Simulation summary

Crystal; Symmetry; Case; Functional; Remark; Result
periclase (MgO); -; substitutional C on the Mg site, q = -2, 2S = 2, relaxed to a structure like C_i + adjacent vacancy; hybrid DFT (HSE06); -; "on-site force constant of C along the softest direction 7.2 eV/Å²; middle eigenvalue of the on-site force-constant matrix of C 9.9 eV/Å²; on-site force constant of C along the stiffest direction 43.2 eV/Å²"
zinc-blende Ge0.5Si0.5; -; substitutional C on the Si site, ordered host, defect in charge state 0; DFT (r2SCAN); -; diagonal element of the isotropic on-site force-constant matrix of C 12.4 eV/Å²
diamond-cubic Ge; -; C at an interstitial site, charge state +1, 1 unpaired electron; DFT (r2SCAN); rough, as its electronic state depends on the k-points; "on-site force constant of C along the softest direction 2.6 eV/Å²; middle eigenvalue of the on-site force-constant matrix of C 21.5 eV/Å²; on-site force constant of C along the stiffest direction 23.5 eV/Å²"
wurtzite ZnO; -; substitutional C on the O site, charge-neutral, N↑ − N↓ = 2; DFT-PBEsol; from a small supercell, whose images affect the defect strongly; "on-site force constant of C along the softest direction 9.0 eV/Å²; middle eigenvalue of the on-site force-constant matrix of C 9.8 eV/Å²; on-site force constant of C along the stiffest direction 14.4 eV/Å²"
zinc-blende GaAs; -; substitutional C on the Ga site, charge state +1; hybrid DFT (HSE06); -; diagonal element of the isotropic on-site force-constant matrix of C 11.9 eV/Å²
bixbyite In2O3; Ia-3; C on O's site, charge -1, 1 unpaired electron; DFT (r2SCAN); -; "on-site force constant of C along the softest direction 8.1 eV/Å²; middle eigenvalue of the on-site force-constant matrix of C 12.9 eV/Å²; on-site force constant of C along the stiffest direction 21.9 eV/Å²"
zinc-blende BP; F-43m, #216; C at an interstitial site, charge state +1, 1 unpaired electron; DFT-PBEsol; from a small supercell, whose images affect the defect strongly; "on-site force constant of C along the softest direction 4.9 eV/Å²; middle eigenvalue of the on-site force-constant matrix of C 34.3 eV/Å²; on-site force constant of C along the stiffest direction 42.3 eV/Å²"
4H-SiC; P63mc; 4H polytype, quasi-cubic (k) C site; hybrid DFT (HSE06); -; "on-site force constant of C along the softest direction 26.1 eV/Å²; middle eigenvalue of the on-site force-constant matrix of C 26.1 eV/Å²; on-site force constant of C along the stiffest direction 26.2 eV/Å²"